- manganese interstitial in hydrogenated SiCN glass, 39 at.% hydrogen, in charge state +1, E_F = (E_VBM + E_CBM)/2, averaged over the most favourable site per cell: HSE06 on r2SCAN geometries (remark: not checked against measurements; the glass is a bond-switching model) solution energy (against a free Mn atom) -0.53 eV
- WF₆ on bare tetragonal rutile GeO₂(110), not dissociated, surface concentration 0.93E14 cm-2: r2SCAN+rVV10 (remark: partly dissociated, with a bond stretched by over 18%) shortest bond from adsorbate W to surface O 2.03 Å, shortest bond from adsorbate F to surface Ge 1.83 Å, largest change in W-F bond length on adsorption 0.470 Å
- H-Si(110) surface with each top Si atom singly terminated, etch step (*Si)(*SiH)2SiH + NF2(g) → (*Si)(*SiH)2Si• + NHF2(g) (NF2• taking H), cell area 1.25 nm²: rev-vdW-DF2//r2SCAN+rVV10 (remark: not checked against measurements) adsorption energy before reaction (negative if bound) -0.11 eV, reaction energy (from the separated reactants to the separated products) 0.14 eV, reaction energy (from the separated reactants to the adsorbed products, before desorption) -0.11 eV, desorption energy of the gaseous product 0.25 eV
- a single In adatom at an A step (with a square microfacet) of Hf(0001): transition-state theory on RPBE with PBEsol's prefactor (remark: the same calculation in r2SCAN+rVV10 missed its lab check on barriers; the slab's magnetism may be an artefact; only a scale, as the barrier is under 3 kT) rate per path of hopping on the terrace (250 °C) 1.5e+11 s⁻¹, rate per path of hopping on the terrace (400 °C) 2.7e+11 s⁻¹
- Al2SbAs (P-4m2), interstitial W, an ordered alloy, with the pure elements as reservoirs: HSE06 (remark: a lower state may be missing; a hybrid suits this metal reservoir poorly; not checked against measurements) formation energy with Fermi level in mid gap 3.66 eV, most stable charge with Fermi level in mid gap 1 e, formation energy with Fermi level at valence band top (charge +2) 2.75 eV, formation energy with Fermi level at valence band top (charge +1) 2.99 eV, formation energy with Fermi level at valence band top (charge 0) 3.88 eV
- the reaction ScCp3* → ScCp2* + (Cp)* on Al/Sc-terminated Al3Sc(111) precovered with 6.9 CH3 per nm², 2.03 nm² cell: r2SCAN+rVV10//rev-vdW-DF2 (remark: the same calculation in rev-vdW-DF2 missed its lab check on clean surfaces' barriers; the surface itself rearranges; the layer rearranges into a higher form than its reference, and a lower one may exist; any barrier to entering the layer is left out; only an estimate, as no saddle converged) energy of the transition state relative to the gas-phase reactant 0.25 eV
- Mo_Zn-doped Zn₂SnO₄ (P₄₁₂₂) at 12.5% site fraction, 3.1×10²¹ Mo/cm³, periodically repeated neutral dopants, site with 6 O neighbors, r2SCAN lattice constants of the pristine host, no SOC: r²SCAN (remark: not checked against measurements) magnetic moment per dopant 2.99 μB, magnetic moment on Mo 2.49 μB, magnetic moment on Mo's neighbors 0.15 μB
- a-InZnO (In:Zn = 1:3), Zn atom (bonded to 4 O; 3.56 Å from the defect) at two interstitial H from a split H2 (charge 0; as one H on metal and a hydroxyl; the metals nearest to either H are Zn at 1.6 Å, Zn at 2.3 Å, Zn at 2.4 Å, Zn at 2.4 Å and Zn at 2.6 Å): r²SCAN (remark: not checked against measurements; a learned potential made the glass; with the core hole its sign may differ) initial-state Zn 1s binding-energy shift (relative to its element's mean in the defect-free film) 0.11 eV, initial-state Zn 1s binding-energy shift (relative to the same atom without the defect) -0.02 eV
- Si interstitial near the SiO₂/Si₃N₄ interface, a-Si₃N₄, 2.4 Å from interface 1, neighbours 2 N + 1 O + 1 Si at q = +2, 2 N + 1 Si at q = -2: HSE06 (remark: one site in one model; includes a wider rearrangement of the stack; the defect moves or rebonds away from this site; this method missed its lab check; includes rebonding) vertical level above valence band of amorphous Si3N4 (charge +1 to 0) 2.82 eV, relaxation energy after the vertical transition (charge +1 to 0) 1.29 eV, vertical level above valence band of amorphous Si3N4 (charge 0 to +1) 0.48 eV, relaxation energy after the vertical transition (charge 0 to +1) 1.05 eV, mass-weighted displacement ΔQ between the charge states (+1/0) 5.4 amu^½ Å
- orthorhombic Hf0.5Zr0.5O2 between W(001) electrodes with 6.0 more O per nm², O atom (bonded to 2 W at 1.99 to 2.11 Å and 1 Hf at 2.04 Å; 2.9 Å from the defect's centre; 1.3 Å outside the electrode's outer plane that the polarization points away from) at N on O's site (1.3 Å outside the electrode's outer plane that the polarization points away from) in a stack: r2SCAN ΔSCF (remark: atoms' shifts narrowly missed their lab check; one small model of the interface; the stack has a lower, rebuilt form; the shift's zero is unsure by a few tenths of an eV) core-level O 1s binding-energy shift (relative to the mean line 3 to 5.5 Å from the metal in the orthorhombic Hf0.5Zr0.5O2 without the defect) -0.62 eV
- amorphous In-Ga-Zn oxide (In:Ga:Zn = 2:1:1), O atom (bonded to 2 In, 1 Ga and 1 Zn; 2.77 Å from the defect) at an O vacancy holding one H (charge -1; as H on metal; the missing O was bonded to 1 In, 1 Ga and 1 Zn; nearest metals Ga at 1.5 Å, In at 1.8 Å, Zn at 2.1 Å, In at 3.6 Å and In at 3.6 Å): HSE06 on r2SCAN geometries (remark: such values missed their lab check; a learned potential made the glass; it may ionize in a larger cell; metals trap two of the electrons, and in HSE06 such forms are almost never as stable as charge +1) quadrupole coupling C_Q of ¹⁷O 3.09 MHz
- La-doped antipolar orthorhombic Pbca HfO₂ with 6.25% La on the cation sites and 1.56% charge-compensating O vacancies on the O sites, film constrained in plane to the (001) net of the polar phase, biaxially strained by +1%, own lowest-energy orientation, alloy modeled by one Hf₃₀La₂O₆₃ SQS: r²SCAN (remark: not checked against measurements) energy relative to the polar Pca21 film -9.4 meV per formula unit
- CHCHNH* → CHCHN* + H* on the Ni/Si-terminated NiSi(010) surface (lattice parameters b < a < c): RPBE//rev-vdW-DF2 (remark: not checked against measurements) reaction energy (each species adsorbed separately) 0.35 eV
- partially Cl-substituted Ge(110):H (one H per top Ge atom, 8.8 H nm⁻² exchanged for Cl), removal of one surface atom as GeCl4(g), 1.36 nm² supercell: rev-vdW-DF2//r2SCAN+rVV10 (remark: not checked against measurements; an upper bound) removal energy (at the easiest site found, with any ligands taken from the surface) 1.09 eV
- gaseous GaCpMe, name: (cyclopentadienyl)(methyl)gallium: G0W0@ωB97X-D3(BJ)//ωB97X-D3(BJ) (remark: not checked against measurements) binding energy of occupied level 13 (counted from the highest, with levels of like energy grouped) 22.2 eV, binding energy of occupied level 14 (counted from the highest, with levels of like energy grouped) 25.5 eV, binding energy of occupied level 15 (counted from the highest, with levels of like energy grouped) 26.9 eV
- 4H-SiC, Be_Si–Ga_Si center, 4H polytype, charge 0, spin 1/2, on the hexagonal site of Si and the hexagonal site of Si, about C1 symmetry, nucleus: Si with 4 C at 1.86 to 1.90 Å, 1.86 Å from the atom with the most spin: r2SCAN on HSE06 geometries (remark: not fully relaxed; probably depends on the cell's size; the isotropic part lacks core polarization) isotropic ²⁹Si hyperfine coupling a 10.3 MHz, axial ²⁹Si hyperfine coupling b (A∥ = a + 2b) 0.21 MHz
- CuAu-I ordered InGaAs₂, Si_Ga–V_In center, In and Ga in alternate (001) planes (the real alloy is mostly random), charge 0, C1 symmetry, local vibrational mode: the 3rd highest of 3: HSE06 at r2SCAN's lattice harmonic wavenumber (64-site cell, one k-point) 346 cm-1
- alpha-GeSe (Pnma, No. 62), Ag_Ge center: DD-RSH-CAM (remark: a further charge may be stable; this method missed its lab check) highest stable charge 0.00 e, lowest stable charge -1 e
- initially clean α-Al₂O₃(11̄02) surface with 6.6 O atoms per nm² each replaced by 2 Br, reaction O(surface) + Br2(g) → 2 Br(surface) + 1/2 O2(g), 1.22 nm² supercell: HSE06//r2SCAN+rVV10 (remark: not checked against measurements; a rebuilt layer, which a real surface needn't reach) mean reaction energy (from zero up to this coverage) 1.20 eV
- unpassivated surface of amorphous InGaZnO₄, etch step COF2(g) → COF (on 1 Ga and 1 O) + F (on 2 Zn), with the surface's O-Ga and In-O formed (COF2 breaking its C-F bond), cell area 1.16 nm²: rev-vdW-DF2//r2SCAN+rVV10 (remark: not checked against measurements; one patch of a glass that a learned potential made) reaction energy (from the separated reactants to the product) -1.51 eV
- breaking of the Si-Ge bond in a cluster model of SiGe, SiF₃-Ge(SiH₃)₃, on reaction with OH⁻ in the aqueous phase, 3 added explicit waters, c(etchant) = 1 mol/L, along the associative path: LC-ωPBE-D3(BJ)/SMD//B3LYP-D4 (remark: this method missed its lab check) Gibbs energy of the product complex relative to the separated reactants (25 °C) -145.8 kJ/mol
- fully strained Si₀.₅Ge₀.₅ on Si(001), Si atom (bonded to 2 Si at 2.37 to 2.50 Å and 1 Ge at 2.41 Å; 1.9 Å from the defect's centre; 3.5 Å into the Si0.5Ge0.5 from the interface) at a Si vacancy (charge -1; spin moment 1 μB; 4.9 Å into the Si0.5Ge0.5 from the interface) in a stack: PBEsol ΔSCF on HSE06 geometries (remark: atoms' shifts narrowly missed their lab check; one small model of the interface; the frozen core made Si's shifts 12% too large in test molecules) initial-state part of the Si 2p shift (relative to the mean line inside the Si0.5Ge0.5 without the defect) 0.24 eV
- CH₃OH adsorbate on Rh(100): rev-vdW-DF2 (remark: this method missed its lab check) adsorption energy (negative if bound) -0.67 eV, formation energy (against CH4(g), H2O(g) and H2(g)) 0.50 eV
- cubic Y₂O₃ (Ia3̄, No. 206), Al_Y center, charge -1, C1 but nearly C2 symmetry, local vibrational mode: the only one found about its light atoms, mostly of atoms other than the defect's Al: r²SCAN (remark: its lab check passed, but had no case like this; may lie within the host's longitudinal optical band) harmonic wavenumber 636 cm-1
- wurtzite GaN (P63mc), P on N's site next to interstitial Li, in its lowest form at each charge: r²SCAN (remark: not checked against measurements) lowest principal value of the elastic dipole (positive if it expands the crystal) (charge +1, Fermi level at the valence band top) 22.2 eV, middle principal value of the elastic dipole (positive if it expands the crystal) (charge +1, Fermi level at the valence band top) 24.0 eV, highest principal value of the elastic dipole (positive if it expands the crystal) (charge +1, Fermi level at the valence band top) 24.8 eV
- a-GaZnO (Ga:Zn = 1:5), Ga atom (with a share of the trapped electrons; neighbours O at 1.89, 1.90 and 2.06 Å; nearest metal Zn at 2.42 Å; 3.33 Å from the defect) at interstitial H (charge -1; as a hydroxyl; nearest metals Ga at 2.4 Å, Zn at 2.4 Å, Zn at 2.8 Å, Zn at 3.0 Å and Zn at 3.1 Å): r²SCAN (remark: not checked against measurements; a learned potential made the glass; metals trap two of the electrons, and in HSE06 such forms are almost never as stable as charge +1; includes a lasting rearrangement of the glass; without the cell's charged background, about 0.2 eV higher per unit of positive charge; with the core hole its sign may differ) initial-state Ga 1s binding-energy shift (relative to its element's mean in the defect-free film) 0.13 eV, initial-state Ga 1s binding-energy shift (relative to the same atom without the defect) 0.11 eV
- bilayer of H-WSTe (S-W-Te from the bottom) on H-WSTe (Te-W-S from the bottom) in AbA BaB stacking, stacking notation starts at the bottom, capitals mark anions: HSE06 on r2SCAN+rVV10 geometries (remark: not checked against measurements) valence band maximum relative to the vacuum above (at Γ) -3.968 eV, share of the valence band maximum on layer 1 from the bottom 50 %, share of the valence band maximum on layer 2 from the bottom 50 %, conduction band minimum relative to the vacuum above (at 0.56 of the way from Γ to K) -2.930 eV, share of the conduction band minimum on layer 1 from the bottom 50 %, share of the conduction band minimum on layer 2 from the bottom 50 %
- Pt₂Si (I4/mmm, No. 139), free-standing wire, 0.92 nm across and running along [110],, wire stoichiometry Pt₁₆Si₈, 24 atoms in the 1D unit cell, temperature 300 K, axial current flow: PBEsol + non-self-consistent spin-orbit coupling on rescaled r2SCAN geometries (remark: not checked against measurements; gapped, so only thermal carriers conduct and the value is very unsure) ballistic conductance 1.08 G₀, ballistic conductance per cross-sectional area 0.127 ×10¹⁵ S/m², ratio to the bulk's ballistic conductance per area 0.247, ratio to the bulk's conductivity (at the same constant relaxation time) 0.0652
- anatase polymorph of TiO₂, pseudomorphic (112) layer, biaxial strain ε_∥ = 0%, I41/amd, indexed on the ideal anatase cell with b ≥ a: r2SCAN+rVV10 (remark: this method missed its lab check; r2SCAN+rVV10 missed a lab check of how strain shifts anatase's soft mode) soft-mode share of the ionic permittivity along a 0.82, soft-mode share of the ionic permittivity along b 0.82
- Hf₂Si₂O₅N₂ in the amorphous state, reaction Si-O + H2 → Si-H + H-O of one molecule with one Si-O bond, single Si–O bond (1.61 Å) selected for a low-lying transition state, with the Si under attack coordinated by 3 O + 1 N and the leaving O coordinated by 1 Si + 1 Hf, angle to the bond 97°: r2SCAN on r2SCAN+rVV10 geometries (remark: the same calculation in r2SCAN+rVV10 missed its lab check on reaction energies; a learned potential made the glass; other bonds change too; the search is unsure in glasses with a metal; the attacked bond doesn't fully break) reaction energy (from the free gas and the empty glass, negative if favourable) 1.13 eV
- Cu(110) (clean surface), ordered monolayer of the thiol C4H10S (R-SH → RS* + ½ H2, R = butyl): optB88-vdW on rev-vdW-DF2 geometries (remark: this kind of calculation missed its lab check; without the metal adatoms that real thiolates bind) packing density with the lowest energy per molecule (out of 3.72, 4.46 and 5.58) 4.46 molecules/nm²
- Zn diffusion along the symmetrical [11̄0] tilt boundary (Σ = 3, (111) boundary plane) in body-centred cubic Mo: r²SCAN (remark: this method missed its lab check) energy of the substitutional Zn above the most stable state of Zn there 0.00 eV, energy of the pair of substitutional Zn and a vacancy on Mo sites above the most stable state of Zn there 0.65 eV, energy of the Zn interstitial or interstitialcy above the most stable state of Zn there 0.27 eV